Computed values

When NO2YZr (I212121) (under an applied pressure of 8 GPa) is calculated with PET-OMat-S (machine-learned potential), the average volume per atom is 13 Å³ per atom.

We ran rev-vdW-DF2 on HgS2Zn (P21/m) and found that its me* is 0.16 m₀.

When AgCuZnGeTe4 (I-4) is calculated with r2SCAN, the formation energy from the elements is -0.2 eV per atom.

We ran PBEsol on Co3PdPt (Imm2) and found that its average volume per atom is 12 Å³ per atom.